Calculated properties

When the recoil ejection of SiF from the surface of Si(111), with one H on each top Si atom, then modified (H replaced by F: 0.9 per nm²) (kick along the outward normal to the group SiF as a whole, which has 3 Si-Si bonds to the surface and whose Si lies 1.63 Å below the highest atom, 1.15 nm² cell at 0 K, one trajectory after a recoil of 8.119 eV) is calculated with r2SCAN molecular dynamics, the net potential-energy increase ΔEp after 119.8 fs is 6.81 eV.
We ran r2SCAN molecular dynamics on one impact of a neutral 25 eV He atom on bare W(100) (incident along the normal, on a line that passes 0.35 Å from W 1.5 Å below the top and 1.87 Å from W 3.1 Å below the top, slab at 0 K, depths below the host's highest atom, negative above it) (remark: one trajectory, not a mean) and found that its net potential-energy increase ΔEp after 76.4 fs is 1.81 eV.
When one impact of a neutral 6.8 eV Xe atom on bare (111) face of Pt (impact at 45° to the surface normal on a slab at 0 K, incoming line at perpendicular distances of 1.30 and 0.93 Å from two uppermost Pt atoms, depth positive below the highest host atom and negative above) is calculated with r2SCAN molecular dynamics (remark: one trajectory, not a mean), the net potential-energy increase ΔEp after 1.3 fs is -0.06 eV, the net potential-energy increase ΔEp after 24 fs is -0.10 eV, the net potential-energy increase ΔEp after 44.4 fs is -0.13 eV, the net potential-energy increase ΔEp after 64.9 fs is -0.04 eV, the net potential-energy increase ΔEp after 85.6 fs is 0.39 eV and the net potential-energy increase ΔEp after 107.5 fs is 1.50 eV.